Task: estimate the LAK result for rhombohedral ordered K0.5Li0.5TaO3 (R32).
Answer: calculated energy gap 3.2 eV

Q: What does DFT-PBE give for rhombohedral ScBiFe2O6 (R3) (spin-unpolarized)?
A: The volume per atom is 11 A^3/atom.

Task: estimate the DFT-PBEsol result for monoclinic ordered In0.5Ga0.5As0.5Sb0.5 (Pm).
Answer: volume per atom 28 A^3/atom

Q: What does DFT-PBEsol give for Sc2InAl2N5 (Immm) (remark: without LO-TO splitting)?
A: The highest Γ-point phonon frequency is 718 cm^-1.

Task: estimate the DFT-r2SCAN result for Li5CoMn2O8 (C2).
Answer: max. atomic spin moment ms 2.870 Bohr magnetons

Task: estimate the PBE0@PBE result for orthorhombic Ga2AlB3P6 (Amm2).
Answer: calculated energy gap 2.0 eV

Task: estimate the DFT (LDA) result for orthorhombic V2ZrSnH2 (Pmm2).
Answer: calculated energy gap 0.0 eV

Task: estimate the DFT-PBE result for rhombohedral NaAgIBr (R3m) (remark: doubtful).
Answer: lowest Γ-point phonon frequency excluding acoustic modes (imaginary reported as negative) 35.59 cm^-1